First-principles data

With hybrid DFT (HSE06), we obtain for substitutional Sc on the Hf site next to substitutional Y on the Hf site in ordered Hf$_{0.5}$Zr$_{0.5}$O$_2$ (Pc, no. 7) (an ordered alloy, in its lowest form at each charge) (remark: the pair may not be bound; not checked against measurements) a relaxation volume in charge state -2 with the Fermi level at the valence band maximum of 8.3 Å³, a relaxation volume in charge state -2 with the Fermi level at the conduction band minimum of 4.8 Å³, a change in formation energy per unit tensile biaxial strain in the (001) plane for charge state -2 with the Fermi level at the valence band maximum of -130 meV/% and a strain coefficient of the formation energy for uniaxial stress along [100], tension positive, charge state q = -2, E$_F$ = VBM of 10 meV/%.
Calculations on substitutional Sc on the Al site next to a N-site vacancy in wurtzite aluminium nitride (charge +2, spin 1/2, about Cs symmetry, nucleus: N with 4 Al at 1.84 to 1.93 Å, 3.55 Å from the atom with the most spin, mean of 2 alike) with PBEsol on HSE06 geometries yield an isotropic hyperfine parameter A$_{iso}$ of ¹⁴N of 5.14 MHz, a ¹⁴N anisotropic hyperfine constant b (A∥ = a + 2b) of 1.03 MHz, a C$_Q$(¹⁴N) of 0.59 MHz and a local spin population from Voronoi analysis of 0.022 electrons.
Calculations on Li on Zr's site in monoclinic ZrO2 (P21/c) (charge -2, spin 1/2, about C1 symmetry, nucleus: Zr with 7 O at 2.03 to 2.25 Å, 2.17 Å from the atom with the most spin) with r2SCAN on HSE06 geometries (remark: this charge is never the stable one; the sign means little, as η is near 1) yield a C$_Q$(⁹¹Zr) of 11.7 MHz.
Calculations on bond scission in Ir(CH$_2$CHCH$_2$)(CO)$_3$* to give Ir(CO)$_3$* and CH$_2$CHCH$_2$* on Ir(111) with a pre-existing NH adlayer of density 5.6 nm⁻² (1.61 nm² cell) with rev-vdW-DF2 (remark: this method missed its lab check on clean surfaces' barriers; the layer has a lower arrangement that the search missed; the barrier may be far too high, as the path may not begin at the reactant's lowest pose; the layer rearranges into a higher form than its reference, and a lower one may exist; the search may have missed a lower arrangement of the layer; the barrier may be far too high, as the top wasn't joined to the reactant; no saddle, as the path falls straight to the products) yield a peak energy of the proposed reaction pathway with respect to the gaseous reactant of -1.87 eV.
With r2SCAN+rVV10//rev-vdW-DF2, we obtain for the reaction Rh(Me-amd)(CO)2* → Rh(Me-amd)(CO)* + CO* on Rh(111) precovered with 7.6 CO per nm² (1.57 nm² cell, Me-amd: N,N'-dimethylacetamidinate) (remark: the same calculation in rev-vdW-DF2 missed its lab check on clean surfaces' barriers; any barrier to entering the layer is left out; the slab's lower magnetic state isn't used) an apparent activation energy relative to the gas-phase reactant of -3.30 eV.
Calculations on a C atom (bonded to 3 F and I) of intact adsorbed CF3I on clean Cu(111) (coverage 1.14 per nm²) with RPBE ΔSCF on r2SCAN+rVV10 geometries (remark: not checked against measurements) yield a ΔBE(C 1s) vs. C bonded to 3 F and I in CF$_3$I(g) (adsorbate-free surface work function added) of -4.59 eV.
Calculations on the aqueous cleavage of the B-O bond of B(OH)F-OSi(OH)3 (a cluster model of borosilicate glass) by HO2⁻ (keeping its O-O bond) (3 further explicit waters, etchant at 1 mol/L, associative path) with ωB97M-V/SMD//B3LYP-D4 (remark: this method missed its lab check) yield a gas-phase electronic contribution to the activation free energy at 25 °C of 85.5 kJ mol⁻¹, a continuum solvation correction ΔΔG_solv to the free-energy barrier at 25 °C of 9.4 kJ mol⁻¹, a zero-point energy contribution to the Gibbs free energy of activation at 25 °C of -9.2 kJ mol⁻¹, a thermal enthalpy contribution to ΔG‡ at 25 °C of 3.1 kJ mol⁻¹ and an activation entropy term −TΔS‡ at 25 °C of -7.8 kJ mol⁻¹.
With r2SCAN on r2SCAN+rVV10 geometries, we obtain for a C atom (bonded to H, 2 C and Hf; one of 10 alike) of intact adsorbed HfCp2Me2 on dried non-crystalline SiO$_2$ with strained, surface-exposed Si and free OH at an areal density of 1.4 nm⁻² (coverage 0.69 per nm²) (remark: one small patch, and a learned potential made the glass; the surface is metastable, as it has a lower form; partly dissociated, with a bond stretched by over 18%; at best metastable, as a reacted form is lower) a Bader charge on C in the ground state of -0.23 e, a QTAIM charge of C in the presence of the core hole, including the hole's charge of -1.29 e, a Bader electrons gained by the adsorbate upon core-hole creation (overestimates the charge transfer) of 0.07 and an initial-state C 1s CLS range over like atoms (max − min) of 0.37 eV.
With r2SCAN+rVV10, we obtain for one Ne atom in amorphous phase of InGaZnO$_4$ (at one cell's bottleneck, in a ring of 2 Ga, 3 In, 1 Zn and 6 O atoms, centred 1.75 Å from the nearest atom of the undisturbed glass, closest contact Ne to O 2.27 Å) (remark: not checked against measurements; a learned potential made the glass; bonds of the glass change; a lower path may be missing) a permeation barrier (highest point on the lowest-barrier path through the glass, relative to the free gas) of 2.48 eV, an activation energy for diffusion, from the most stable site to the top of the easiest path through the glass of 1.91 eV and a zero-point contribution to the permeation barrier of 0.04 eV.
With r2SCAN+rVV10//rev-vdW-DF2, we obtain for the reaction SiHCl3* → SiCl3* + H* on Si-terminated Mo3Si(110) precovered with 5.9 I per nm² (1.35 nm² cell) (remark: the same calculation in rev-vdW-DF2 missed its lab check on clean surfaces' barriers; the barrier may be too high, as the path starts above the reactants' lowest state; the layer rearranges into a higher form than its reference, and a lower one may exist; it binds differently on the clean surface; the clean surface's value is doubtful) a ΔE$_a$,app (covered − clean), with gas-phase reference states of 1.98 eV.
With r2SCAN+rVV10//rev-vdW-DF2, we obtain for AlHCl(ads) on Ni$_2$Al$_3$(10$\bar{1}$1) with Al termination (remark: the same calculation in rev-vdW-DF2 missed its lab check) an energy of formation from Al(s) and HCl(g) of -2.13 eV.
With hybrid DFT (HSE06), we obtain for substitutional N on the O site in bixbyite indium sesquioxide (Ia$\bar{3}$, no. 206) (net spin 2 μB at charge +3 and 1 μB at charge +2) (remark: the host also self-traps holes; from an extrapolated curve; such barriers missed their lab check, and real ones can be far lower) a nonradiative hole capture barrier in the Marcus approximation, charge state +2 before capture of 0.00 eV.
With B3LYP-D4/C-PCM, we obtain for aq. H$_2$O$_2$ oxidation of GeH$_2$F-SiH$_3$ (Ge-Si bond, SiGe cluster model) (3 further explicit waters, etchant at 1 mol/L, multistep oxidation) (remark: this method missed its lab check; ωB97M-V's barriers for Ge and SiGe are far above those from measured etch rates) a ΔG at 25 °C from the lower to the upper of the two points defining the ωB97M-V barrier of 108.3 kJ mol⁻¹.
Calculations on interstitial H in rhombohedral LaAlO3 (R-3c) (net spin 1 μB at charge 0 and 0 μB at charge -1) with DD-r2SCAN (remark: one charge is never the lowest (negative U)) yield a total mass-weighted distortion ΔQ (0/-1) of 2.37 amu^½ Å and a maximum displacement of any atom between the q = 0 and q = -1 geometries of 0.72 Å.
With HSE06 ΔSCF on r2SCAN+rVV10 geometries, we obtain for an N atom (bonded to 2 H and C, and to Hf of the surface) of intact adsorbed tBuNH2 on amorphous HfO2 with 6.7 OH per nm² (coverage 0.84 per nm²) (remark: not checked against measurements; one small patch, and a learned potential made the glass) a core-level N 1s binding-energy shift (relative to N bonded to 2 H and C in gaseous tBuNH2) of -0.28 eV.
With DFT (r2SCAN), we obtain for Ca on Ga's site next to Sn on Ga's site in beta-Ga2O3 (C2/m) (charge 0, on the Ga site with 6 O at 1.94 to 2.07 Å) an O Bader charge averaged over 2 atoms located 1.5 Å from the center of the defect of -1.33 e, an O Bader charge averaged over 2 atoms located 2.5 Å from the center of the defect of -1.31 e, a Bader charge on a single O atom at 2.6 Å from the defect centre of -1.31 e, a Bader charge on a single O atom at 2.7 Å from the defect centre of -1.32 e, a Bader charge on a single Ga atom at 2.7 Å from the defect centre of 1.99 e and a Bader charge on a single Ga atom at 2.8 Å from the defect centre of 2.00 e.
Calculations on V on Si's site in Ni3Si (Pm-3m) (rich limits set by the pure elements or spontaneous vacancies, ignoring other compounds) with PBEsol on r2SCAN geometries (remark: not checked against measurements) yield a dissolution energy of V from bulk V (Ni-rich) of -0.99 eV and a dissolution energy of V from bulk V (Si-rich) of 1.12 eV.
With RPBE//r2SCAN+rVV10, we obtain for the reaction O-Ta(NMe2)4* + H2O → O-Ta(NMe2)3(OH)* + HNMe2 (co-reactant's ligand exchange; following O-H* + Ta(NMe2)5 → O-Ta(NMe2)4* + HNMe2; the grafted Ta is bonded to one O of the surface) on hydroxylated hexagonal La2O3(0001), with 10.0 OH per nm² (1.20 nm² cell) (remark: r2SCAN+rVV10 missed its lab check on barriers; a higher saddle may lie on the way; the barrier may be largely the molecule's release from another site) an activation barrier from the adsorbed state of 0.88 eV, an apparent activation energy (TS relative to the separated reactants) of 0.61 eV and a reverse barrier from the adsorbed products of 1.24 eV.
With harmonic transition-state theory on RPBE//rev-vdW-DF2, we obtain for the reaction Mo(PhEt)* → Mo* + PhEt* on Mo(321) (PhEt: ethylbenzene) (remark: an adsorbate's ring lies on the surface, and has nearly left its metal; the barrier may be too low, as DFT didn't follow the whole path) a lg(k$_{fwd}$/s⁻¹) at 200 °C of 4.8, a lg(k$_{fwd}$/s⁻¹) at 300 °C of 6.3 and a lg(k$_{fwd}$/s⁻¹) at 400 °C of 7.4.
With G0W0@ωB97X-D3(BJ)//ωB97X-D3(BJ), we obtain for gaseous GeH3I (name: iodogermane) an IE of occupied level 1, numbered from the top with degenerate levels merged of 9.9 eV, an IE of occupied level 2, numbered from the top with degenerate levels merged of 11.7 eV, an IE of occupied level 3, numbered from the top with degenerate levels merged of 13.1 eV and an IE of occupied level 4, numbered from the top with degenerate levels merged of 18.6 eV.
Calculations on polar orthorhombic (Pca21) ZrO2 with La on 6.25% of the cation sites and compensating vacancies on 1.56% of the O sites (clamped to the polar phase's (001) plane at 0% biaxial strain, in its own lowest orientation, one quasi-random Zr30La2O63 cell) with DFT (PBEsol) (remark: not checked against measurements) yield a ΔE vs. polar Pca21 film of 0.0 meV per formula unit.
Calculations on As on Te's site next to As on Te's site in zinc-blende CdTe (F-43m) (charge +2, atom: Cd with 1 As at 2.63 Å and 3 Te at 2.73 to 3.23 Å, 2.6 Å from the defect) with r2SCAN ΔSCF (remark: such values missed their lab check, which had only other elements) yield a ΔE$_B$(Cd 3d) relative to the perfect crystal of 0.64 eV, a Cd 3d BE shift due to initial-state effects, relative to the perfect lattice of 0.68 eV and a ΔE$_B$(Cd 3d) due to final-state effects (vs. the pristine host) of -0.04 eV.
Calculations on one impact of a neutral 25 eV H atom on reconstructed a-Al$_2$O$_3$ surface with F (incident along the normal, on a line that passes 1.32 Å from F 0.7 Å above the top and 1.45 Å from Al 0.5 Å below the top, slab at 0 K, at the moment of the greatest force on the projectile) with r2SCAN molecular dynamics (remark: one trajectory, not a mean; a learned potential made the glass) yield a force acting on the projectile of 73.9 eV/Å, a r$_{NN}$(projectile–O) of 0.62 Å, an instantaneous penetration depth of the projectile from the topmost host atom (negative above it) of 1.00 Å and an E$_{kin}$,proj of 11.97 eV.
Calculations on interstitial H in amorphous In-Sb-O with an In/Sb atomic ratio of 5/1 (mean over sites) with DD-PBE0 (remark: a learned potential made the glass; leaves out levels buried in the valence band, so may be too shallow) yield a filled Kohn-Sham defect level of H relative to the conduction band minimum (CBM) in the -1 charge state of -2.34 eV.